Calculated properties

- KNbO3 (Amm2), Bi substituting for Nb, 1 in 6: HSE06 hybrid DFT (remark: doubtful: it includes the strain energy of another functional's geometry) substitutional energy 7.84 eV
- Ba₂SrCl₆ (P6̄2m), substitutional iodine on the chlorine site (I_Cl) (12-fold site), 1 in every 36 substituted: r2SCAN+D3(BJ)-ATM (remark: doubtful: it includes the strain energy of another functional's geometry) substitutional energy 1.75 eV
- IrIn₆Se₂S (P1), substitutional bromine on the selenium site (Br_Se) (5-fold site), 1 in every 6 substituted: DFT (PBEsol) substitutional energy -0.57 eV
- Ti₅C₄N (R3̄m), substitutional boron on the carbon site (B_C) (site 2 of 2), 1 in every 16 substituted: PET-MAD-S 1.6 (machine-learned potential) substitutional energy 1.35 eV
- Ge₂As₂Te₅ (P3̄m1), substitutional silver on the tellurium site (Ag_Te) (next to 3 As), 1 in every 20 substituted: rev-vdW-DF2 substitutional energy 1.05 eV
- ordered Sn₀.₅Si₂Ge₁.₅C (Cm), substitutional aluminum on the silicon site (Al_Si) (next to 2 C), 1 in every 12 substituted: DFT (PBEsol) substitutional energy -0.76 eV
- Cu₂ZnSiS₂Te₂ (Fmm2), substitutional chlorine on the sulfur site (Cl_S), 1 in every 8 substituted: PET-OMat-S (machine-learned potential) substitutional energy 0.26 eV
- IrCuAl₂ (Cmme), substitutional tin on the aluminum site (Sn_Al) (12-fold site), 1 in every 24 substituted: DFT-LDA (remark: doubtful: it includes the strain energy of another functional's geometry) substitutional energy 2.58 eV
- In₆N₂P₃As (Cm), substitutional silicon on the arsenic site (Si_As), 1 in every 4 substituted: r2SCAN+D4 substitutional energy 1.92 eV
- La₆GeTe₃S₂ (C2/m), substitutional iodine on the tellurium site (I_Te) (site 2 of 2), 1 in every 9 substituted: DFT (PBEsol) substitutional energy 0.40 eV
- HfTiInN (P3̄m1), substitutional niobium on the titanium site (Nb_Ti), 1 in every 8 substituted: MACE-MPA-0 (machine-learned potential) substitutional energy 0.92 eV
- In₅Ga₂As₇ (Cm), substitutional tin on the gallium site (Sn_Ga) (site 1 of 2), 1 in every 6 substituted: mBEEF (remark: doubtful: it includes the strain energy of another functional's geometry) substitutional energy 0.69 eV